First-principles data

harmonic transition-state theory on r2SCAN+rVV10//rev-vdW-DF2 gives the reaction SiH3I* → SiH3* + I* on Mo(111) (remark: the same calculation in rev-vdW-DF2 missed its lab check on barriers; it probably has a faster way to split; no saddle, as the path falls straight to the products; a reactant or product has no intact minimum) a log₁₀(k_−1/s⁻¹), reverse step, per site with θ = 1 for each reacting adsorbate, T = 300 °C of -9.6.
LAK + Landauer transport gives C at a (10-13)[1-210] STGB in hcp Ru (solute in interstitial positions, 1.5 per nm² of boundary area) (remark: the same calculation in r2SCAN missed its lab check on pure metals' clean boundaries; may not be converged) an excess specific resistance relative to the clean boundary of 0.008 fΩ m², an area-normalized resistance of 0.327 fΩ m², a R̄ of 36.6 % and a specific Landauer conductance (per unit area) of 1.122 ×10¹⁵ S/m².
DFT-r2SCAN predicts that an O atom (bonded to 1 In, 1 Ga and 1 Zn; 1.97 Å from the defect) at interstitial H (charge -1; as a hydroxyl; nearest metals In at 2.6 Å, Zn at 2.7 Å, In at 2.7 Å, Ga at 3.0 Å and Ga at 3.1 Å) in low-density a-InGaZnO4 model with ρ = 4.75 g·cm⁻³ (remark: not checked against measurements; a learned potential made the glass; metals trap two of the electrons, and in HSE06 such forms are almost never as stable as charge +1; without the cell's charged background, about 0.2 eV higher per unit of positive charge; with the core hole its sign may differ) has an initial-state ΔBE(O 1s) vs. the O mean in the defect-free film of 0.13 eV and an initial-state contribution to the O 1s binding energy shift, referenced to the same atom with no defect present of -0.38 eV.
ωB97M-V//PBE0-D3(BJ) gives the gas-phase reaction AlH2(tBu) → AlH2 + tBu (remark: not checked against measurements) an enthalpy of bond dissociation at 298 K of 293.3 kJ/mol, a Gibbs free energy of reaction at 298 K and 1 bar of 244 kJ/mol, a Gibbs free energy of reaction at 500 K and 1 bar of 210 kJ/mol and a Gibbs free energy of reaction at 700 K and 1 bar of 177 kJ/mol.
PBEsol on rescaled r2SCAN geometries predicts that a substrate-free layer, 1.11 nm thick, parallel to the (111) plane of Ir (Fm-3m) (5-atomic-layer slab, ordered O adsorption on the top side at a coverage of 7.8 × 10¹⁴ atoms/cm², conduction along [1-21] at 300 K) (remark: not checked against measurements) has a ballistic-limit G/W (chemical potential shift Δμ = -0.2 eV) of 21.1 G₀/nm, a ballistic-limit G/W (chemical potential shift Δμ = -0.1 eV) of 21.2 G₀/nm, a ballistic-limit G/W (chemical potential shift Δμ = +0.1 eV) of 20.5 G₀/nm and a ballistic-limit G/W (chemical potential shift Δμ = +0.2 eV) of 18.9 G₀/nm.
B2GP-PLYP-D3(BJ)//ωB97X-D3(BJ) predicts that the gas-phase dissociative ionization e⁻ + BHFCl → BFCl⁺ + H + 2 e⁻ (remark: not checked against measurements) has a thermochemical threshold at 0 K of 12.30 eV.
optB88-vdW//rev-vdW-DF2 predicts that Si2H6(ads) on Si-terminated t-MoSi2(112) (O precoverage = 7.3 nm⁻²) (cell cross-section 1.24 nm^2) (remark: the same calculation in rev-vdW-DF2 missed its lab check on clean surfaces; the surface itself rearranges; the layer rearranges into a lower form than its reference; may include a further rebuilding of the surface) has a chemisorption or physisorption energy (negative if bound) of -0.60 eV and an adsorption energy penalty vs. the clean surface (positive = weaker binding) of -0.13 eV.
r2SCAN on r2SCAN+rVV10 geometries gives a surface O atom (bonded to Si, and to Hf of the adsorbate; 0.3 Å below the adsorbate-free surface's top heavy atom; one of 2 alike) beside the adsorbed product of the step O-H* + O-Hf(OH)3* → (O)2Hf(OH)2* + H2O (earlier: HfCl4 binds at O-H and loses Cl as HCl, then H2O replaces the grafted group's Cl with OH, releasing HCl (three times)) on a-SiO2 with OH coverage of 4.1 nm⁻² (adsorbed at an areal density of 0.69/nm²) (remark: one small patch, and a learned potential made the glass; the surface is metastable, as it has a lower form; the product may have lower forms) a ground-state QTAIM charge of O of -1.48 e, a final-state Bader charge of O, including the core-hole charge of -0.83 e and a peak-to-peak variation of the initial-state oxygen 1s shift among like atoms of 0.12 eV.
r2SCAN+rVV10 gives an O atom (in C5H7O2; bonded to C, and to Zn of the surface; one of 2 alike) of reacted acetylacetone (enol) (split into C5H7O2 (on Zn) and H (on O)) on hydroxylated wurtzite ZnO(0001) surface with 5.6 OH per nm² in bridge sites (adsorbed at an areal density of 0.92/nm²) (remark: the slab has an unscreened polarization field; other products may be lower) an internuclear distance of the oxygen-carbon bond of 1.26 Å, a r(O_ads–Zn_surf) of 2.01 Å and a Δz above the uppermost heavy atom of the adsorbate-free surface of 0.6 Å.
B3LYP-D4/C-PCM predicts that the intermediate in the aqueous cleavage of the Si-O bond of Si(OH)3-OPO(OH)2 (a cluster model of phosphosilicate glass) by HF (3 further explicit waters, etchant at 1 mol/L, associative path; at this point: adduct) has an internuclear distance of the scissile Si–O bond to the leaving group of 1.790 Å, an interatomic distance between Si and F in the new bond of 1.718 Å and an angle between the newly formed bond and the leaving-group bond of 179 degrees.
DFT-r2SCAN gives a Zn atom (bonded to 4 O; 3.92 Å from the defect) at interstitial H (charge -1; as H on metal; nearest metals In at 1.9 Å, In at 2.0 Å, Zn at 3.1 Å, Zn at 3.2 Å and In at 3.3 Å) in amorphous oxide with a metal composition of In:Ga:Zn = 2:1:2 (remark: such values missed their lab check; a learned potential made the glass; the structure isn't a minimum in HSE06; usually not the lowest form at this charge) a QCC C_Q for Zn-67 of 27.6 MHz and a η (EFG) of 0.64.
r2SCAN on r2SCAN+rVV10 geometries predicts that a Cl atom (bonded to Si; accepting an H bond from O) of intact adsorbed SiHCl3 on a-Al2O3 with OH coverage of 7.2 nm⁻² (adsorbed at an areal density of 0.90/nm²) (remark: one small patch, and a learned potential made the glass; the surface is metastable, as it has a lower form; at best metastable, as a reacted form is lower; a bond of the surface opens) has a ground-state QTAIM charge of Cl of -0.75 e, a final-state Bader charge of Cl, including the core-hole charge of 0.00 e and a Bader electrons gained by the adsorbate upon core-hole creation (overestimates the charge transfer) of 0.12.
TASK predicts that germanium dangling bond with two Ge neighbors and one O neighbor, near the interface between Ge(001) and GeO2 (at a depth of 0.8 Å in the Ge from interface 1) (remark: one site in one model; the same calculation in HSE06 failed its lab check on Si and SiC) has a thermodynamic transition level ε(0/-1) relative to the Ge valence band maximum of 0.22 eV.
RPBE ΔSCF on r2SCAN+rVV10 geometries gives a surface Al atom (bonded to 6 Ni and 4 Al, and to Zn of the adsorbate; level with the adsorbate-free surface's top heavy atom) beside reacted ZnMe2 (split into CH3Zn (on Al and Ni) and CH3 (on Al and Ni)) on bare NiAl(110) (coverage 1.08 per nm²) (remark: its lab check passed, but had no case like this; its calibration, in a metal, may not carry over; other products may be lower) a BE(Al 2p3/2) relative to the Fermi edge with single-line experimental calibration of 72.38 eV.
DFT-r2SCAN gives Au on Ta's site in amorphous Ta50N32O18 (mean over sites) (remark: not checked against measurements; a learned potential made the glass) a substitution energy relative to bulk Au and bulk Ta of 1.97 eV.
r2SCAN-D4//ωB97X-D3(BJ) predicts that the gas-phase dissociative electron attachment e⁻ + Rh(EtCp) → Rh⁻ + EtCp (remark: not checked against measurements; an atom's spin-orbit lowering may be too small) has a thermochemical threshold at 0 K of 2.04 eV.
HSE06 on r2SCAN+rVV10 geometries gives α-PbO2-type TiO2 with 2 Pb for Ti and 2 O vacancies in 8 formula units (lowest arrangement found, stress-free, space group P1) (remark: not checked against measurements; the α-PbO2-type cell is probably only metastable; the α-PbO2-type cell is partly reconstructed; the α-PbO2-type cell's phonons weren't tested) a calculated electronic band gap of 3.32 eV.
RPBE//rev-vdW-DF2 gives adsorbed Hf(NH2)(HF)F on Hf/N-terminated HfN(100) (remark: the same calculation in rev-vdW-DF2 missed its lab check; the program warned about an electronic state; some starts fell apart, so it may be short-lived) an E_form using solid Hf and HF, NH3 and H2 gases as references of -2.74 eV.
HSE06 on r2SCAN geometries gives an O atom (bonded to 2 Ga and 1 Zn; 2.81 Å from the defect) at an O vacancy holding one H (charge -1; as H on metal; the missing O was bonded to 2 Ga and 1 Zn; nearest metals Zn at 1.2 Å, Ga at 1.8 Å, Ga at 2.2 Å, Zn at 3.1 Å and Zn at 3.6 Å) in amorphous In-Ga-Zn oxide (In:Ga:Zn = 1:3:2) (remark: such values missed their lab check; a learned potential made the glass; metals trap two of the electrons, and in HSE06 such forms are almost never as stable as charge +1; includes a lasting rearrangement of the glass) a ¹⁷O quadrupole coupling constant (C_Q) of 6.14 MHz.
ωB97M-V//ωB97X-D3(BJ) predicts that gaseous Mo(cod)(CO) (name: carbonyl(1,5-cyclooctadiene)molybdenum) has a ΔE_elec(triplet − singlet) of 0.17 eV.
DFT-HSE06 gives Y_Si in beta-Si3N4 (remark: this charge state isn't settled) a shortest Y–N bond length, q = +1 of 2.19 Å, an Y dopant offset from the lattice site at q = +1 of 2.11 Å, a shortest Y–N bond length, q = 0 of 2.17 Å, an Y dopant offset from the lattice site at q = 0 of 2.10 Å, a shortest Y–N bond length, q = -1 of 2.09 Å and an Y dopant offset from the lattice site at q = -1 of 0.19 Å.
r2SCAN on r2SCAN+rVV10 geometries predicts that a Si atom (bonded to O and 3 C) of intact adsorbed SiMe3(OMe) on clean Si(100)-p(2×2) surface with asymmetric dimers (adsorbed at an areal density of 0.85/nm²) (remark: at best metastable, as a reacted form is lower) has a ground-state QTAIM charge of Si of 2.87 e, a final-state Bader charge of Si, including the core-hole charge of 2.06 e and a Bader electrons gained by the adsorbate upon core-hole creation (overestimates the charge transfer) of 0.18.
B2GP-PLYP-D3(BJ)//ωB97X-D3(BJ) gives the removal of O2CH from gaseous In(O2CH)3 to leave In(O2CH)2 (remark: not checked against measurements) a bond cleavage energy at 0 K of 4.30 eV.
DFT-r2SCAN predicts that the (Mg_Si + H_i) complex in 4H-SiC (4H polytype, charge 0, C1 but nearly Cs symmetry, local vibrational mode: the highest of 3, mainly a stretch of C-H) has a fractional contribution of the defect's hydrogen atom to the kinetic energy of the mode of 0.94, a squared amplitude of the normalized mass-weighted eigenvector on a C atom 1.08 Å from the defect H of 0.06 and a vibration angle of the defect's H atom with respect to the c-axis of 18 degrees.